When V3Cr3Ga2 (Pmm2) is calculated with r²SCAN, the mean V Bader volume is 11.9 Å³, the mean Cr Bader volume is 13.0 Å³ and the mean Ga Bader volume is 16.6 Å³.
We ran r²SCAN on CuAu₄Ga₂ (R-3m, No. 166) and found that its L* (CIELAB colour) is 86, its a* (CIELAB colour) is 9, its yellowness (b*) is 17 and its C* (CIELAB color) is 20.
When Ni₂MnSe₄ (C2/m, No. 12) is calculated with r²SCAN, the volume scaling exponent of the magnetic moment is 0.81 and the bulk modulus under hydrostatic loading is 64.0 GPa.
When RbMnPu₂Se₄ (Cmcm, No. 63) is calculated with r2SCAN+rVV10, the m(Mn) is -4.08 Bohr magnetons and the m(Pu) is 5.01 Bohr magnetons.